| Formula | System | Theory | Result |
|---|---|---|---|
| gaseous Si(OMe)3(dmp) | dmp: 3-dimethylaminopropyl | PBE0-D3(BJ) | shortest Si-O bond length (center to ligand) 1.635 angstrom; longest Si-O bond length, centre to ligand 1.657 angstrom; R(Si-C), central atom-ligand 1.860 angstrom; R(Si-N), central atom-ligand 2.948 angstrom; q(Si) of the central atom, IAO 1.66 e; net atomic charge of the central silicon atom by Bader partitioning 3.16 e |
| gaseous Si(OH)(OEt) | name: ethoxo(hydroxo)silicon | ωB97X-D3(BJ) | shortest distance from the central silicon atom to a ligand oxygen atom 1.634 angstrom; longest center-to-ligand Si–O distance 1.669 angstrom; ∠O–Si–O 101 ° |